DFT results

W3Mo4 (space group R-3m) by PET-OMat-S (machine-learned potential) (remark: without LO-TO splitting) -> highest phonon wavenumber at q = 0 (without LO–TO splitting) 219 1/cm
Cs2Sn2Cl3Br3 (space group P4mm, #99), +0.8% strain applied along the [100] axis by DFT (PBE) -> elastic strain energy 0.271 meV atom⁻¹, axial stress under uniaxial loading (tensile positive) 0.331 GPa